First-principles data

Task: estimate the r²SCAN result for Ca2Pd2Si (space group C2/c).
Answer: imaginary dielectric function ε2 (interband only) at 0.5 eV 55, imaginary dielectric function ε2 (interband only) at 0.75 eV 23, imaginary dielectric function ε2 (interband only) at 1 eV 23, imaginary dielectric function ε2 (interband only) at 1.25 eV 20, imaginary dielectric function ε2 (interband only) at 1.5 eV 18 and imaginary dielectric function ε2 (interband only) at 2 eV 17

Q: What does r²SCAN give for Sr2Pd3ZnAl4 (space group P-4m2)?
A: The imaginary dielectric function ε2 (interband only) at 0.5 eV is 110, the imaginary dielectric function ε2 (interband only) at 0.75 eV is 50, the imaginary dielectric function ε2 (interband only) at 1 eV is 35, the imaginary dielectric function ε2 (interband only) at 1.25 eV is 25, the imaginary dielectric function ε2 (interband only) at 1.5 eV is 18 and the imaginary dielectric function ε2 (interband only) at 2 eV is 12.

Task: estimate the r²SCAN result for ScMgHf2N (space group P4/mmm).
Answer: imaginary dielectric function ε2 (interband only) at 0.5 eV 1.7, imaginary dielectric function ε2 (interband only) at 0.75 eV 5.7, imaginary dielectric function ε2 (interband only) at 1 eV 15, imaginary dielectric function ε2 (interband only) at 1.25 eV 28, imaginary dielectric function ε2 (interband only) at 1.5 eV 24 and imaginary dielectric function ε2 (interband only) at 2 eV 15

Task: estimate the r²SCAN result for Y2PdCu3 (space group Pmm2).
Answer: imaginary dielectric function ε2 (interband only) at 3 eV 11 and imaginary dielectric function ε2 (interband only) at 5 eV 5.0